{"formula": "gas-phase electron-impact dissociative ionization BH₂(NCO) + e⁻ → NCO⁺ + BH₂ + 2e⁻", "xc": "CCSD(T)//ωB97X-D3(BJ)", "remark": "not checked against measurements", "thermodynamic threshold energy at 0 K [eV]": 17.55}
{"formula": "(101) surface of α-cristobalite SiO₂ with a single-silanol density of 4.9 nm⁻²", "case": "O atom (in C2H6GaO3; bonded to H and O; accepting 2 H bonds from O, donating an H bond to O) of the adsorbed product of the step O-GaMe2* + O3 → O-GaMe(CH2-OOOH)* (earlier: GaMe3 binds at O-H and loses Me as CH4), adsorption density 0.61 nm⁻²", "xc": "r2SCAN ΔSCF on r2SCAN+rVV10 geometries", "remark": "its lab check passed, but had no case like this; the product may have lower forms", "O 1s binding energy (referenced to the vacuum level of the adsorbate-free surface, calibrated to one measured line) [eV]": 538.74, "O 1s binding energy shift relative to the substrate peak [eV]": 0.77, "initial-state O 1s chemical shift referenced to the substrate signal [eV]": 1.34, "ΔBE_final(O 1s) vs. substrate peak [eV]": -0.57}
{"formula": "gas-phase reaction BiH2Cl → BiH2 + Cl", "xc": "PBE0-D3(BJ)", "remark": "not checked against measurements", "bond dissociation enthalpy (BDE) at 298 K [kJ/mol]": 299.4, "ΔS of reaction at T = 298 K and p = 1 bar [J/(mol K)]": 120}
{"formula": "monoclinic (P21/c) Hf₀.₅Zr₀.₅O₂ with Ga on 3.12% and Sc on 3.12% of cation sites and compensating vacancies on 1.56% of O sites", "case": "cell and ions relaxed to zero stress, single Hf₁₅Zr₁₅GaScO₆₃ SQS cell", "xc": "r2SCAN", "remark": "not checked against measurements", "total energy relative to the ferroelectric orthorhombic phase (Pca21) [meV per formula unit]": -53.7}
{"formula": "gas-phase reaction YCl2(OEt) → YCl2 + OEt", "xc": "a collision-limit estimate on CCSD(T)//PBE0-D3(BJ)", "remark": "not checked against measurements", "log₁₀ of the upper-bound high-pressure-limit rate coefficient in s⁻¹ at 200 °C": -36.2, "log₁₀ of the upper-bound high-pressure-limit rate coefficient in s⁻¹ at 300 °C": -26.6, "log₁₀ of the upper-bound high-pressure-limit rate coefficient in s⁻¹ at 400 °C": -19.8}
{"formula": "amorphous ternary oxide containing gallium and zinc in a mole ratio of 1 to 1", "case": "H atom (neighbours Ga at 1.67 Å (which has 3 O), Zn at 1.70 Å (3 O); nearest O at 2.62 and 2.72 Å) at an O vacancy holding one H (charge -1; as H on metal; the missing O was bonded to 2 Ga and 2 Zn; nearest metals Zn at 1.9 Å, Ga at 2.1 Å, Ga at 2.1 Å, Zn at 2.2 Å and Zn at 3.2 Å)", "xc": "HSE06 on r2SCAN geometries", "remark": "such values missed their lab check, which had only other elements; a learned potential made the glass; metals trap two of the electrons, and in HSE06 such forms are almost never as stable as charge +1", "²H quadrupolar coupling constant (C_Q) [MHz]": 0.067, "asymmetry parameter of the nuclear quadrupole interaction": 0.46}
{"formula": "vacancy-compensated Tm-doped ZrO₂ (monoclinic, P21/c) with 18.8% Tm on cation sites and 4.69% vacancies on O sites", "case": "cell and ions relaxed to zero stress, single Zr₂₆Tm₆O₆₁ SQS cell", "xc": "r2SCAN+rVV10", "remark": "not checked against measurements; the monoclinic phase is strongly distorted", "smallest of the three pseudocubic lattice parameters [angstrom]": 5.192, "intermediate edge length of the pseudocubic cell [angstrom]": 5.193, "longest pseudocubic lattice parameter [angstrom]": 5.327}
{"formula": "surface reaction AlH₃F_ads → AlH₃_ads + F_ads on single-crystal W(110)", "xc": "r2SCAN+rVV10//rev-vdW-DF2", "remark": "this method puts whole depositions too far uphill", "reaction energy with each species adsorbed separately [eV]": 1.00}
{"formula": "gaseous MoCp(allyl)⁺", "case": "quartet, cation of: (allyl)(cyclopentadienyl)molybdenum", "xc": "PBE0-D3(BJ)//ωB97X-D3(BJ)", "remark": "a ground state's spin is unsure", "doublet–quartet electronic energy gap (ED − EQ) [eV]": 0.04}
{"formula": "polar Pca2₁ phase of ZrO₂ with 6.25 cat.% Sn", "case": "cell and ions relaxed to zero stress, single Zr₃₀Sn₂O₆₄ SQS cell", "xc": "PBEsol", "remark": "not checked against measurements", "a-axis lattice parameter [angstrom]": 5.263, "lattice parameter b [angstrom]": 5.048, "lattice constant c [angstrom]": 5.073}
{"formula": "gas-phase reaction AlHF2 → AlHF + F", "xc": "r2SCAN-D4//PBE0-D3(BJ)", "remark": "not checked against measurements", "molar enthalpy of reaction at 298 K [kJ/mol]": 643.7}
{"formula": "SiHF3 adsorbed on Ni/Si-terminated NiSi(111)", "xc": "optB88-vdW//rev-vdW-DF2", "remark": "the same calculation in rev-vdW-DF2 missed its lab check", "adsorption energy, with more negative values meaning stronger binding [eV]": -0.31, "formation energy referenced to gas-phase HF, SiH₄ and H₂ [eV]": -4.38}
{"formula": "Al3 Ti1", "sg": "#139", "case": "substrate-free layer, 0.46 nm thick, parallel to the (112) plane, D022 structure, 2 atomic layers", "xc": "PBEsol on rescaled r2SCAN geometries", "remark": "not checked against measurements", "energy ΔE above the bulk crystalline phase (T = 0 K) [eV atom⁻¹]": 0.657, "excess energy normalized by the nominal surface area at 0 K [J/m²]": 1.54}
{"formula": "bare Ru(0001) versus methylated amorphous SiO₂ (a model of SiOCH), with 2.8 Si-CH₃ and 1.4 OH per nm²", "case": "initial uptake of bis(ethylcyclopentadienyl)ruthenium after the inhibitor methoxytrimethylsilane (100 Pa; a full layer wherever it stays), precursor supplied at 10 Pa", "xc": "transition-state theory on rev-vdW-DF2//r2SCAN+rVV10 (no better than guessing on published processes)", "remark": "this method missed its lab check on sticking probabilities; first steps on ideal surfaces, not a film's selectivity; one patch of a glass that a learned potential made; the slab may have a lower form; this approach missed its lab check on selectivity; uptake on Ru(0001) is rough; uptake on SiOCH may be too high", "log10 of the uptake rate ratio of Ru(0001) to SiOCH at 250 °C": 6.3, "log10 of the uptake rate ratio of Ru(0001) to SiOCH at 350 °C": 4.6}
{"formula": "As1 Ga1", "sg": "#216", "case": "manganese replacing gallium at the intrinsic stacking fault on the (111) plane, q = -1", "xc": "HSE06 on r2SCAN geometries (VASP)", "remark": "not checked against measurements; uncertain by about 0.005 eV from the potential step across the fault", "dopant segregation energy at the site closest to the fault plane, taken from the side of the polar fault with the lower dopant energy, negative values meaning segregation is favored [eV]": -0.032}
{"formula": "gaseous Pt(HCOO)Cl(CO)2", "xc": "ωB97X-D3(BJ)", "dipole moment μ [D]": 2.50}
{"formula": "alpha-As₂Te₃", "case": "interstitial Si (Siᵢ), each chemical potential set to the energy per atom of the pure element", "xc": "HSE06", "remark": "a lower state may be missing; the guest may have taken a host atom's site; not checked against measurements", "charge-state 0 formation energy (EF at the VB maximum) [eV]": 0.98}
{"formula": "w-ZnO with a 180° domain wall on (314̄0)", "case": "IDB*-type boundary kinked every 3½ cells, advancing by displacement of its kinks, biaxially strained by -3% in the plane normal to the polar axis", "xc": "r2SCAN+rVV10", "remark": "not checked against measurements", "domain wall energy [mJ/m²]": 249.3, "domain-wall motion barrier per unit wall area [mJ/m²]": 98.3, "electric field at which the barrier to whole-wall motion vanishes at 0 K [MV/cm]": 23, "change in polarization across the domain wall [μC cm⁻²]": 198.0}
{"formula": "gaseous SMe", "case": "name: methanethiyl radical", "xc": "ωB97M-V//ωB97X-D3(BJ)", "adiabatic IE [eV]": 9.20, "adiabatic electron affinity [eV]": 1.80}
{"formula": "amorphous Ta₂O₅ film surface with an areal OH density of 4.7/nm²", "case": "reaction HfCl4 → HfCl3* + Cl*, surface cell area 1.27 nm²", "xc": "r2SCAN+rVV10", "remark": "this method missed its lab check on barriers; an unconfirmed saddle; one patch of a glass that a learned potential made; the slab has a lower form", "activation energy from the adsorbed state [eV]": 0.66, "TS energy relative to separated reactants [eV]": -1.56}
{"formula": "amorphous phase of In-Ga-Zn-O with 1:3:6 cation stoichiometry", "case": "Zn atom (bonded to 4 O; to 5 O without the defect; 2.31 Å from the defect) at an O vacancy (charge 0; the missing O was bonded to 2 Ga and 1 Zn; nearest metals Ga at 1.3 Å, Ga at 1.7 Å, Zn at 2.3 Å, Ga at 3.1 Å and Zn at 3.1 Å)", "xc": "r2SCAN", "remark": "such values missed their lab check; a learned potential made the glass", "⁶⁷Zn quadrupole coupling C_Q (eQV_zz/h) [MHz]": 22.8, "asymmetry parameter of the nuclear quadrupole interaction": 0.51}
{"formula": "beta-Si3N4", "sg": "P63/m", "case": "Mg on Si's site next to a vacancy of N, charge -2, spin 1/2, on the N site with 3 Si at a mean 1.73 Å, about Cs symmetry, nucleus: Si with 3 N at 1.78 Å, with the most spin", "xc": "r2SCAN on HSE06 geometries", "∫(ρ↑ − ρ↓) dV over the atom's Voronoi cell [electrons]": 0.300}
{"formula": "one Cl atom filling a single Mo vacancy 0.6 Å beneath the Si-terminated (110) facet of Mo₃Si", "case": "relaxed Cl position: off-site", "xc": "rev-vdW-DF2", "remark": "metastable, as the impurity lies lower away from the site", "Cl height above the topmost atoms of the clean surface [angstrom]": 0.53, "off-centre displacement of the chlorine atom [angstrom]": 1.93, "nearest-neighbor Cl–Mo distance [angstrom]": 2.60, "nearest-neighbor Cl–Si distance [angstrom]": 2.76, "net charge on chlorine (Bader partitioning) [e]": -0.56, "greatest distance moved by a host atom [angstrom]": 0.14}
{"formula": "Si-O hydrolysis step in acidic wet etching of SiO₂ (modeled by the Si(OH)F₂-OSi(OH)₃ cluster) with aqueous H₃O⁺", "case": "with 3 extra explicit water molecules and 1 M etchant, via an associative route", "xc": "PBE0-D3(BJ)/SMD//B3LYP-D4", "remark": "this method missed its lab check; probably too high, as the hydronium must stay beside the bond", "Gibbs free energy of activation ΔG‡ at 25 °C for the greatest climb from the reactants or any previously reached minimum [kJ/mol]": 73.3, "log10 of the pseudo-first-order Eyring rate constant per bond in s⁻¹ at 25 °C and 1 mol/L etchant": 0.0}